Simulation summary

- 2H-MoS2 (P63/mmc), neutral H interstitial, under +2.4% of biaxial strain in the (0001) plane, 24-atom cell, Mo-rich: PBE+D3(BJ) formation energy 1.45 eV
- monoclinic Sn₂Hf₂S₇Se (#8), neutral Sn_Hf defect, 24 atoms per supercell, pure elements as reference: AM05 (remark: doubtful: it includes the strain energy of another functional's geometry) formation energy 3.22 eV
- Ga3SbAs2 (P3m1), neutral Sb vacancy (site 1 of 2), 48-atom cell, from the pure elements: DFT (PBEsol) formation energy 2.25 eV
- scheelite HfGeO₄, neutral V_Ge defect, 24 atoms per supercell, pure elements as reference: SevenNet-l3i5 (machine-learned potential) formation energy 11.08 eV